{"compound": "La6CuAs2", "space_group": "P-62m", "method": "r²SCAN+rVV10", "nearest neighbours (La–Cu) [Å]": 2.94, "nearest neighbours (La–As) [Å]": 3.18}